First-principles data

Y₃AlO (Pm3̄m) was studied in OFR2, where its average volume per atom equals 20.6 A^3/atom.

Within HSE06, MgScZnNi (F-43m) is found to have a ΔHf of -0.28 eV atom⁻¹.